tetragonal Cu2ZnSnS4 (#121), Bi substituting for S (Bi_S), 1 in 16
functional: HSE06 hybrid DFT
remark: doubtful: it includes the strain energy of another functional's geometry
energy of substitution: 2.5 eV